{"formula": "SiO2(101) (α-cristobalite, 4.9 single silanols/nm²)", "case": "band of the Si-O stretch of OH bonded to Si (mixed with the motion of the slab's own bonds; 2 modes per cell) at the reacting site before the step O-HfCl3* + tBuOH → O-HfCl2(OtBu)* + HCl (earlier: HfCl4 binds at O-H and loses Cl as HCl), 1.6 nm² per periodic cell", "xc": "GGA-PBEsol", "remark": "not checked against measurements; rough, from few k-points", "infrared intensity (per cell, summed over both in-plane directions) [km/mol]": 160}